When Cl on C's site next to Sc on Si's site in 4H-SiC (space group P63mc) (4H polytype, charge -1, spin 1/2, on the hexagonal site of C and the quasi-cubic site of Si, about C1 symmetry, nucleus: Sc with 3 C at 2.06 to 2.14 Å and 1 Cl at 2.33 Å, part of the defect, 3.7 Å from the atom with the most spin) is calculated with HSE06 hybrid DFT (remark: not checked against measurements), the ⁴⁵Sc quadrupolar coupling constant C_Q is -29.8 MHz and the asymmetry parameter of the electric-field-gradient (EFG) tensor is 0.64.
We ran r²SCAN on HSE06 geometries on the (S_N + Sc_Al) complex in w-aluminum nitride (charge 0, spin 1/2, about Cs symmetry, nucleus: Sc with 4 N at 2.05 to 2.46 Å and 1 S at 2.39 Å, part of the defect and with the most spin) (remark: not checked against measurements) and found that its ⁴⁵Sc quadrupolar coupling constant C_Q is -21.7 MHz.